{"formula": "bare RuAl (110) substrate", "case": "surface Al atom (bonded to 6 Ru and 4 Al, and to Cl of the adsorbate; level with the adsorbate-free surface's top heavy atom) beside reacted AlMeCl2 (split into CH3AlCl (on Ru) and Cl (on Al and Ru)), coverage 1.00 per nm²", "xc": "r2SCAN+rVV10", "remark": "other products may be lower", "shortest bond length Al-Ru [Å]": 2.52, "longest bond length Al-Ru [Å]": 2.68, "shortest bond length Al-Al [Å]": 2.85, "longest bond length Al-Al [Å]": 3.01, "bond length Al-Cl (to the adsorbate) [Å]": 2.43}